Relaxed structures from a DFT study of the reaction Rh(CH2CHCH2)(CO)2* + O* → Rh(CH2CHCH2)(CO)* + CO2* on Rh(211) precovered with 7.5 O per nm²

They can include metastable forms and reference structures, such as a clean host or a free molecule. Learned potentials proposed many of the starting structures, and made any amorphous part.

A slab (O8Rh72), relaxed in rev-vdW-DF2 with the first 36 atoms held:
80
Lattice="10.4379 0 0 -2.0876 10.227 0 0 0 25" pbc="T T F"
Rh 9.394 0.852 6
Rh 7.307 2.557 6
Rh 5.219 4.261 6
Rh 3.131 5.966 6
Rh 1.044 7.67 6
Rh -1.044 9.375 6
Rh 3.479 0 6.778
Rh 1.392 1.704 6.778
Rh -0.696 3.409 6.778
Rh 7.654 5.114 6.778
Rh 5.567 6.818 6.778
Rh 3.479 8.523 6.778
Rh 5.915 0.852 7.556
Rh 3.827 2.557 7.556
Rh 1.74 4.261 7.556
Rh -0.348 5.966 7.556
Rh 8.002 7.67 7.556
Rh 5.915 9.375 7.556
Rh 0 0 8.334
Rh 8.35 1.704 8.334
Rh 6.263 3.409 8.334
Rh 4.175 5.114 8.334
Rh 2.088 6.818 8.334
Rh 0 8.523 8.334
Rh 2.436 0.852 9.112
Rh 0.348 2.557 9.112
Rh 8.698 4.261 9.112
Rh 6.611 5.966 9.112
Rh 4.523 7.67 9.112
Rh 2.436 9.375 9.112
Rh 6.959 0 9.89
Rh 4.871 1.704 9.89
Rh 2.783 3.409 9.89
Rh 0.696 5.114 9.89
Rh -1.392 6.818 9.89
Rh 6.959 8.523 9.89
Rh 7.308 2.544 10.645
Rh 5.216 4.258 10.616
Rh 3.126 5.96 10.642
Rh 9.399 0.858 10.652
Rh 1.041 7.67 10.657
Rh -1.049 9.37 10.653
Rh 1.385 1.698 11.434
Rh -0.685 3.402 11.401
Rh 7.644 5.098 11.391
Rh 5.54 6.809 11.432
Rh 3.482 8.509 11.402
Rh 1.376 10.22 11.415
Rh 5.883 0.819 12.196
Rh 3.813 2.558 12.181
Rh 1.729 4.242 12.209
Rh -0.347 5.949 12.184
Rh 7.999 7.67 12.188
Rh 5.923 9.392 12.152
Rh 8.312 1.69 13.037
Rh 6.233 3.429 12.968
Rh 4.197 5.085 13.005
Rh 2.096 6.747 13.002
Rh -0.049 8.486 13.017
Rh 8.314 10.209 13.04
Rh 8.631 4.268 13.714
Rh 6.636 5.926 13.697
Rh 4.588 7.602 13.859
Rh 2.478 9.378 13.858
Rh 2.465 0.908 14.072
Rh 0.296 2.643 14.146
Rh 6.956 0.05 14.492
Rh 5.033 1.771 14.478
Rh 2.862 3.546 14.534
Rh 8.954 6.816 14.529
Rh 6.998 8.463 14.487
Rh 0.694 5.237 14.596
O 2.796 7.551 14.644
O 0.681 9.278 14.65
O 0.594 0.765 14.708
O 8.822 2.594 14.725
O 5.354 8.679 15.494
O 3.474 1.929 15.562
O 1.224 3.669 15.634
O -0.266 6.357 15.832
